Cu1 Ga1 Hg2 S4 (I-4) by MVS => hole effective mass (harmonic mean over directions) 0.378 m_0
Ga1 In1 O8 P2 (C2) by DFT-r2SCAN => hole effective mass (harmonic mean over directions) 3.519 m_0